Computed values

Task: estimate the DD-r²SCANH result for magnesium aluminum oxide in I4̄2m.
Answer: excess of the least direct gap over the band gap by DD-r2SCANH 0.14 eV

Task: estimate the DD-r²SCANH with spin-orbit coupling result for anti-Ruddlesden-Popper Ca4Sb2O in I4/mmm.
Answer: excess of the least direct gap over the band gap by DD-r2SCANH 0.30 eV